Calculated properties

BaCdSn [P63/mmc, No. 194] by r²SCAN → formation energy -0.67 eV per atom
Ti2CuAl3 [R-3m, No. 166] by EAM (force field) (remark: doubtful: it relaxed to a cell whose proportions differ from the given one's by over 8%) → V/N 16.2 Å³/atom
gamma'-MoC [P63/mmc] by HSE → softest optical mode frequency at q = 0 (negative if unstable) 156.4 cm^-1
FrBaF3 [Pm-3m, No. 221] by WC → calculated bandgap 5.01 eV
CaCuZn2 [R3m, No. 160] by r²SCAN → formation energy -0.22 eV per atom
CdHg3S3Se [R3m, No. 160] by r²SCAN → softest optical mode frequency at q = 0 (negative if unstable) 17.55 cm^-1, Tr(κ_L)/3 at 300 K 0.582 W/m·K, lattice contribution to the thermal conductivity normal to the c axis at 300 K 0.712 W/m·K, lattice contribution to the c-axis thermal conductivity at 300 K 0.323 W/m·K, κ_l,avg (300 K, no isotope scattering) 0.586 W/m·K
Cd2ZnSeSTe [C2] by WC (remark: doubtful: it includes the strain energy of another functional's geometry) → formation energy referenced to the Imm2 phases of Cd2ZnS2Te and Cd2ZnSe2Te 0.121 meV atom⁻¹
GeSiC2 [P-6m2, No. 187], uniaxial strain ε = +1% along [11-20] by rev-vdW-DF2 → elastic strain energy 1.884 meV atom⁻¹, applied uniaxial stress (σ > 0 for tension) 4.086 GPa